Simulation summary

HSE06 run on (100)-oriented tetragonal Ag3AsS4 surface (I-42m), 11.3 Å film finished: computed band gap Eg = 2.07 eV
HSE06 run on (110)-oriented monoclinic BaLa8Ir4 surface (C2/m), 8.2 Å film finished: computed band gap Eg = 0.00 eV